At the r2SCAN+rVV10 level, a C atom (in a molecule with no bond to the surface; bonded to 3 H and N; one of 4 alike) of intact adsorbed Mo(NtBu)2(NMe2)2 on β-Si3N4(0001) with 6.0 NH2 and 6.0 NH per nm² (coverage 0.67 per nm²) shows a minimum bond distance r<sub>min</sub>(C–H) of 1.09 Å, a maximum C–H bond length of 1.10 Å, a C-N bond distance of 1.45 Å and a vertical distance above the highest heavy atom of the adsorbate-free surface of 2.5 Å. At the HSE06-D3(BJ)//r2SCAN+rVV10 level, the reaction In-O-H* + TiCl4 → In-O-TiCl3* + HCl (next cycle's ligand exchange; following O-H* + InMe3 → O-InMe2* + CH4 and then O-InMe2* + H2O → O-InMe(OH)* + CH4 and then O-InMe(OH)* + H2O → O-In(OH)2* + CH4; the grafted In is bonded to one O and one OH of the surface) on α-cristobalite SiO<sub>2</sub>(101) with a single-silanol density of 4.9 nm⁻² (1.63 nm² cell) (remark: the starting surface has a lower form) shows a calculated gap between the highest occupied and lowest unoccupied levels of the unreacted thin slab (surface states included) of 6.17 eV, a highest occupied level of the slab relative to the vacuum level before the reaction of -8.52 eV and a lowest unoccupied eigenvalue of the slab prior to the step (E<sub>vac</sub> = 0) of -2.35 eV. At the RPBE//rev-vdW-DF2 level, Ru(CH<sub>3</sub>NC(CH<sub>3</sub>)NCH<sub>2</sub>) on the Al/Ru-terminated RuAl(110) surface (remark: the same calculation in rev-vdW-DF2 missed its lab check) shows a formation energy w.r.t. Ru(s) + CH<sub>4</sub>(g) + NH<sub>3</sub>(g) + H<sub>2</sub>(g) of 6.39 eV. According to r2SCAN ΔSCF, an O atom (neighbours In at 2.02 Å (which has 5 O), In at 2.08 Å (6 O), In at 2.09 Å (5 O)) in amorphous indium gallium oxide with an atomic In:Ga ratio of 1:1 (defect-free, quenched sample 6) (remark: not checked against measurements; a learned potential made the glass) has an O 1s BE shift vs. mean O BE of the defect-free film of 0.03 eV. According to HSE06 ΔSCF on r2SCAN+rVV10 geometries, a C atom (bonded to H and 2 C; one of 4 alike) of intact adsorbed HfCp2Cl2 on hydroxylated m-ZrO<sub>2</sub>(-111) slab with 4.5 bridge-bonded OH per nm² of surface (coverage 0.75 per nm²) (remark: not checked against measurements; partly dissociated, with a bond stretched by over 18%; at best metastable, as a reacted form is lower; a bond of the surface opens) has a core-level C 1s binding-energy shift (relative to C bonded to H, 2 C and Hf in gaseous HfCp2Cl2) of -2.33 eV. According to HSE06, the W<sub>Hf</sub>-N<sub>O</sub> associate in ordered Hf<sub>0.5</sub>Zr<sub>0.5</sub>O<sub>2</sub> in Pc (polar orthorhombic phase, Hf and Zr in alternate (001) planes, charge -1, spin 1, on the O site with 2 Hf and 2 Zr at a mean 2.19 Å, about C1 symmetry, nucleus: Zr with 6 O at 2.11 to 2.33 Å and 1 N at 2.18 Å, 3.35 Å from the atom with the most spin) (remark: hardly checked against measurements for such a metal; the isotropic part is numerically unsure by about 3 MHz; the isotropic part lacks core polarization) has an isotropic ⁹¹Zr HFCC of -8.83 MHz. According to r²SCAN, an excess Pd atom in non-crystalline Ti<sub>35</sub>Al<sub>15</sub>N<sub>50</sub> (relaxed from the largest voids, mean over sites) (remark: a learned potential made the glass) has a Bader charge of Pd at the transition state of the easiest hop of -0.47 e, a QTAIM atomic volume of Pd at the saddle point of the hop with the smallest migration barrier of 19.6 Å³, a Pd magnetic moment at the saddle point of the easiest hop of 0 μ_B and a first-neighbor distance of Pd at the saddle of the hop with the lowest activation energy of 2.20 Å. According to r2SCAN+rVV10//rev-vdW-DF2, the reaction Ru(PhEt)(chd)* + O* → Ru(chd)* + cyclo[C(CH2CH3)CH(O)CHCHCHCH]* on Ru(10-15) precovered with 5.9 O per nm² (1.69 nm² cell, PhEt: ethylbenzene, chd: 1,3-cyclohexadiene) (remark: the same calculation in rev-vdW-DF2 missed its lab check on clean surfaces' barriers; the layer rearranges into a higher form than its reference, and a lower one may exist; the search may have missed a lower arrangement of the layer; the clean surface's value is doubtful; the barrier may be too low, as DFT didn't follow the whole path; the clean surface was searched harder than the layer; only an estimate, as no saddle converged; the clean surface's cell may differ in width) has a transition-state energy relative to that on the clean surface, both referenced to the gas phase of 1.84 eV. At the r2SCAN+rVV10 level, layered hexagonal BeO alloyed with Zn (16.7% of the cation sublattice), flat layers imposed (stress-free, one quasi-random Be40Zn8O48 cell) (remark: not checked against measurements) shows a lattice parameter a of 2.788 Å and a c of 5.107 Å. According to RPBE//rev-vdW-DF2, Si<sub>3</sub>H<sub>8</sub>* → SiH<sub>3</sub>SiHSiH<sub>3</sub>* + H* on TaSi<sub>2</sub>(10-12), Si-terminated, 7.9 CH<sub>3</sub> nm⁻² precoverage (1.53 nm² cell) (remark: the surface itself rearranges; the layer rearranges into a lower form than its reference; an adsorbed state may be short-lived; it may split as it lands; the layer has a lower arrangement that the search missed; the saddle has no imaginary mode on a rigid slab; counts from the reactant's rearranged layer; the top may be too high, as its layer is in a higher form than the reactant's; the saddle is mainly another motion than the bond's breaking; further bonds break past the saddle; the reactant is unbound in this method, so this means little) has a forward activation barrier from the adsorbed reactant of 3.01 eV. According to r²SCAN, an O atom (bonded to 2 Ga and 1 Zn at 1.85 to 2.07 Å) in amorphous In-Ga-Zn oxide (In:Ga:Zn = 3:2:1) (defect-free, quenched sample 5) (remark: such values missed their lab check; a learned potential made the glass) has a nuclear quadrupole coupling constant C_Q of ¹⁷O of 5.71 MHz and an EFG tensor asymmetry of 0.25. According to CCSD(T) with measured sublimation enthalpies and rev-vdW-DF2's formation energy of the solid, TiF<sub>4</sub>(g) + 8 SiH<sub>2</sub>I<sub>2</sub>(g) → TiSi<sub>2</sub>(s) + 4 SiI<sub>4</sub>(g) + 2 SiF<sub>2</sub>(g) + 8 H<sub>2</sub>(g) has an enthalpy of reaction at 298 K of 0.75 eV. At the HSE06 on r2SCAN geometries level, an O atom (bonded to 3 In and 1 Ga; 2.47 Å from the defect) at interstitial H (charge +1; as a hydroxyl; nearest metals Ga at 2.5 Å, In at 2.5 Å, In at 2.6 Å, In at 2.6 Å and In at 3.1 Å) in amorphous indium gallium oxide with an atomic In:Ga ratio of 3:1 (remark: such values missed their lab check; a learned potential made the glass) shows a nuclear quadrupole coupling constant C_Q of ¹⁷O of -2.85 MHz. According to r2SCAN molecular dynamics, a recoiling S atom in MoS2 (2H polytype, bonded to 3 Mo, 150-atom cell at 0 K, at r2SCAN+rVV10's lattice, kicked about 3° off [0001], 47° from pointing at a bonded neighbour, on a line that passes 0.2 Å from the S atom 3.1 Å ahead, one trajectory after a recoil of 32.6 eV) has a PKA displacement magnitude Δr(t = 4.06 fs) of 0.56 Å, a PKA displacement magnitude Δr(t = 5.77 fs) of 0.78 Å, a PKA displacement magnitude Δr(t = 8.54 fs) of 1.11 Å, a PKA displacement magnitude Δr(t = 11.67 fs) of 1.44 Å, a PKA displacement magnitude Δr(t = 18.96 fs) of 1.93 Å and a PKA displacement magnitude Δr(t = 26.11 fs) of 2.09 Å. According to r²SCAN, manganese diffusion by exchange with a vacancy in cubic rhodium aluminide in Pm-3m (on Rh's site, paired with a vacancy of Rh, rich limits set by the pure elements or spontaneous vacancies, ignoring other compounds) (remark: this method missed its lab check; an upper bound; diffusion in real samples may be far faster) has an activation energy of diffusion with equilibrium vacancies, Rh-rich of 5.26 eV and an activation energy of diffusion with equilibrium vacancies, Al-rich of 3.48 eV. According to TASK, an H interstitial near where Al<sub>2</sub>SiO<sub>5</sub> meets the (0001) face of GaN (2.8 Å into the amorphous Al2SiO5 from interface 2, the N face, (000-1), of GaN against Al2SiO5, bonded to 1 O at charge +1, bonded to 1 Al at charge -1) (remark: one site in one model; one charge is only metastable; its depth differs with its charge; the same calculation in HSE06 missed its lab check) has a thermodynamic charge-state transition energy (+1/0) from the valence band top of GaN of 4.78 eV. According to LAK ΔSCF on r2SCAN geometries, an O atom (bonded to 3 Hf at 2.00 to 2.14 Å; 2.7 Å from the defect's centre; 4.3 Å into the monoclinic HfO2(001) from the electrode's outer plane) at Mg on Hf's site (2.9 Å into the monoclinic HfO2(001) from the electrode's outer plane) in a stack of monoclinic HfO<sub>2</sub>(001) sandwiched between Ti<sub>3</sub>AlC(001) electrodes (remark: atoms' shifts narrowly missed their lab check; one small model of the interface; the stack's own moments are left out; the shift's zero is unsure by a few tenths of an eV) has an oxygen 1s core-electron binding energy relative to its average between 3 and 5.5 Å from the metal in defect-free monoclinic HfO<sub>2</sub>(001) of -0.43 eV. At the LDA level, polar orthorhombic (Pca21) Hf0.5Zr0.5O2 with Ca on 6.25% of the cation sites and Ta on 12.5% of the cation sites (stress-free, one quasi-random Hf13Zr13Ta4Ca2O64 cell, single domain, axis 1 the long one and 3 along the polarization as counted from fluorite) (remark: not checked against measurements) shows a C<sub>44</sub> of 86 GPa, a C<sub>55</sub> of 92 GPa and a C<sub>66</sub> of 130 GPa. At the RPBE//rev-vdW-DF2 level, the surface reaction cyclo[CH<sub>2</sub>CH<sub>2</sub>CH<sub>2</sub>CH<sub>2</sub>CH](ads) → cyclo[CH<sub>2</sub>CH<sub>2</sub>CH<sub>2</sub>CHCH](ads) + H(ads) on HfN(100) with mixed Hf/N termination (remark: not checked against measurements) shows a reaction energy with each species adsorbed separately of 0.28 eV. At the HISS level, the Fe<sub>Ge</sub> defect in rutile germanium dioxide (net spin 3 μB at charge +1 and 2 μB at charge 0) (remark: such barriers missed their lab check, and real ones can be far lower) shows a classical hole-capture energy barrier from the crossing of the configuration-coordinate curves, initial charge 0 of 0.04 eV and a Marcus barrier for valence-band hole capture by the 0 charge state of 0.04 eV. According to r²SCAN, an O atom (bonded to 2 In and 2 Zn; 2.77 Å from the defect) at interstitial H (charge -1; as H on metal; nearest metals Ga at 1.8 Å, In at 1.9 Å, Ga at 2.6 Å, In at 2.8 Å and Zn at 3.5 Å) in melt-quenched amorphous InGaZnO<sub>4</sub> (quench rate 3 K/ps) (remark: not checked against measurements; a learned potential made the glass; usually not the lowest form at this charge; includes a lasting rearrangement of the glass; without the cell's charged background, about 0.2 eV higher per unit of positive charge; with the core hole its sign may differ) has an initial-state O 1s core-level binding energy shift relative to the O average in the defect-free film of -0.20 eV and an initial-state O 1s core-level shift (CLS) from the same atom's binding energy in the pristine structure of 0.04 eV. At the HSE06 (relaxed in HSE06) level, H_i defect in amorphous In-Ga oxide, cation ratio In:Ga = 1:5 (180-atom sample no. 3, Fermi level at the conduction band minimum, against ½H2) (remark: a learned potential made the glass; the activation energy is too high, to judge by measurements) shows a formation energy of the most stable site plus percolation barrier for migration, charge +1 of 0.58 eV. According to r2SCAN on PBEsol geometries, interstitial boron atom at the 1/2⟨110⟩ edge dislocation in cubic silver in Fm-3m (Burgers vector 1/2⟨110⟩, line along ⟨112⟩, glide plane (111), one defect per 9.9 Å of line) (remark: this method missed its lab check) has a defect–dislocation binding energy, positive for attraction of 0.29 eV. At the r2SCAN + one-dimensional multiphonon theory with HSE06 coupling level, the O<sub>i</sub>-Zn<sub>Si</sub> associate in diamond cubic silicon (net spin 1 μB at charge -1 and 0 μB at charge -2) (remark: the pair isn't bound at some charges; one vibration describes it poorly; such values missed their lab check badly, and real capture can be far faster) shows a direct multiphonon electron capture cross-section at 300 K, charge state -1 of 8.8e-18 cm². According to r²SCAN, an H atom (neighbours Ga at 1.62 Å (which has 3 O), In at 2.02 Å (4 O); nearest O at 2.67 and 2.78 Å) at an O vacancy holding two H (charge +2; as one H on metal and a hydroxyl; the missing O was bonded to 2 In and 1 Ga; nearest metals Ga at 1.7 Å, In at 2.3 Å, In at 2.9 Å, In at 3.3 Å and Zn at 3.4 Å) in amorphous InGaZnO_x (In/Ga/Zn molar ratio 3/1/1) (remark: such values missed their lab check, which had only other elements; a learned potential made the glass; includes a lasting rearrangement of the glass) has a C_Q (e²qQ/h) of ²H of 0.068 MHz and an EFG tensor asymmetry of 0.30. According to r²SCAN, hydrogen interstitial (H_i) in a-In-Ga-Sn-O with In:Ga:Sn = 4:1:1 (155-atom sample no. 6, Fermi level at the conduction band minimum, against ½H2) (remark: a learned potential made the glass; not checked against measurements; the trap may ionise in a larger cell; includes a lasting rearrangement of the glass) has a formation energy E<sub>f</sub> at the most favorable site for OH with two neighboring trapped electrons at charge -1 of 0.24 eV. At the r²SCAN level, an O atom (bonded to 1 Ga and 2 Zn; to 1 Ga and 3 Zn without the defect; 3.77 Å from the defect) at interstitial H (charge -1; as a hydroxyl; nearest metals Zn at 2.4 Å, Zn at 2.6 Å, Zn at 2.7 Å, Zn at 2.7 Å and Zn at 2.7 Å) in amorphous gallium zinc oxide with an atomic Ga:Zn ratio of 1:5 (remark: such values missed their lab check; a learned potential made the glass; metals trap two of the electrons, and in HSE06 such forms are almost never as stable as charge +1; includes a lasting rearrangement of the glass) shows a nuclear quadrupole coupling constant C_Q of ¹⁷O of 4.31 MHz and an EFG tensor asymmetry of 0.43. At the optB88-vdW//rev-vdW-DF2 level, the reaction Ir(MeCp)* + H* → Ir* + MeCpH* on Ir(100) (MeCpH: 1-methylcyclopentadiene) (remark: this method puts whole depositions too far uphill) shows a reaction energy with each species adsorbed separately of 0.64 eV. At the HSE06 level, the Va<sub>Si</sub>-Te<sub>Si</sub> associate in 3C-silicon carbide (in the lowest form on its migration path) (remark: depends on the cell's size; not checked against measurements) shows a relaxation volume in charge state 0 of -2.9 Å³. At the r²SCAN level, an O atom (bonded to 2 Hf at 2.01 to 2.18 Å and 1 Ta at 2.03 Å; 2.2 Å from the defect's centre; 2.1 Å into the amorphous HfO2 from the electrode's outer plane) at interstitial H (1.8 Å into the amorphous HfO2 from the electrode's outer plane) in a stack of amorphous HfO<sub>2</sub> capacitor with TaN(001) electrodes and 4.8 excess O atoms per nm² (remark: one small model of the interface; the stack has a lower, rebuilt form) shows a ground-state QTAIM charge of O of -1.27 e and an electron gain on the core-hole atom in bands within about 1 eV of the Fermi level of -0.01. According to HSE06, the Ti<sub>Al</sub>-Hf<sub>Al</sub> associate in wurtzite aluminum nitride (charge +1, spin 1/2, about Cs symmetry, nucleus: Hf with 5 N at 2.01 to 2.90 Å, part of the defect, 3.15 Å from the atom with the most spin) (remark: hardly checked against measurements for such a metal; the isotropic part lacks core polarization) has a ¹⁷⁷Hf Fermi contact hyperfine interaction of -4.64 MHz and an axial part (A∥ − A<sub>iso</sub>)/2 of the ¹⁷⁷Hf hyperfine tensor of 1.55 MHz. According to RPBE-D3//r2SCAN+rVV10, HNMe2 adsorbed on a free monolayer of MoSe2 (coverage 0.66 per nm², intact) (remark: not checked against measurements) has an adsorbate binding energy E<sub>b</sub> (more negative = stronger binding) of -0.39 eV.